Calculations on MnFeSi (P-62m) with r2SCAN yield a pressure shift rate of the highest-frequency vibrational mode of 3.4 cm-1/GPa, a Gruneisen parameter of the highest phonon mode of 1.36, a minimum mode Grüneisen parameter γ_min (ω ≥ 50 cm-1) of 1.06 and a modulus of volume elasticity of 169 GPa.
With r2SCAN, we obtain for CaAg2MgF6 (P21/c) a phonon free energy at 50 K of 41 meV per atom, a phonon free energy at 100 K of 38 meV per atom, a phonon free energy at 200 K of 21 meV per atom, a phonon free energy at 298 K of -6 meV per atom, a phonon free energy at 600 K of -128 meV per atom and a phonon free energy at 1000 K of -347 meV per atom.
Calculations on Zn3MnS4 (P3m1) with r2SCAN yield a calculated minimum direct band gap of 2.58 eV.
Calculations on CsGdS2 (R-3m) with HSE06 yield a high-frequency relative permittivity of 4.53, an index of refraction of 2.13, a Δn of 0.131, a below-gap reflectance of 0.130 and an electronic contribution to the polarizability of 15.1 Å³ per formula unit.
With r2SCAN + SOC, we obtain for hole carriers in InGaAsP (R3m) (remark: The undoped crystal's own electrons and holes change the coefficient by 10 μV/K or more up to 10¹⁸ per cm³ at 600 K and up to 10¹⁹ at 900 K, and the second set's often at heavier doping and lower temperature too. Those values, of which some even have their sign reversed, hang on the gap, and on giving electrons and holes the same relaxation time. r2SCAN usually makes a gap too narrow. HSE06 gives these bands a gap of 0.61 eV) a (S²σ/τ)_max at T = 300 K of 5.9 ×10¹⁰ W/(m K² s), a (S²σ/τ)_max at T = 600 K of 19 ×10¹⁰ W/(m K² s) and a (S²σ/τ)_max at T = 900 K of 35 ×10¹⁰ W/(m K² s).
Calculations on Ti4N3 (R-3m) with r2SCAN yield an energy of the highest-frequency phonon mode of 76 meV.
With r2SCAN, we obtain for Mg6HfS8 (Fm-3m) (at 300 K) a frequency below which phonons contribute 50% of κL of 63 cm^-1 and a frequency below which phonons contribute 90% of κL of 235 cm^-1.
With HSE06 + SOC, we obtain for conduction-band electrons in orthorhombic osmium diboride (Pmmn) a Seebeck coefficient at 600 K and a carrier concentration of 1e+18 cm⁻³ of 0 uV/K, a Seebeck coefficient at 600 K and a carrier concentration of 1e+19 cm⁻³ of 0 uV/K, a Seebeck coefficient at 600 K and a carrier concentration of 1e+20 cm⁻³ of 0 uV/K and a Seebeck coefficient at 600 K and a carrier concentration of 1e+21 cm⁻³ of -2 uV/K.